First-principles data

* Br1 Cl3 Na1 [P1]: r2SCAN+SOC r²SCAN energy gap with spin-orbit interaction 2.26 eV